At the PBEsol level, an O<sub>F</sub> center in cubic Rb<sub>2</sub>TiF<sub>6</sub> (1 in every 24 substituted) shows a net spin moment of the cell of 1 μB and a largest spin moment on one atom of 0.773 μB.
At the r²SCAN+rVV10 level, a neutral V<sub>Ge</sub> center (site 2 of 3) in triclinic iron germanide (FeGe<sub>3</sub>) (P-1) (32-site supercell) (remark: doubtful: the moment doesn't fit the electron count, so bands are partly filled on this k-mesh) shows a net spin moment of the cell of 1.2 μB and a largest spin moment on one atom of 1.768 μB.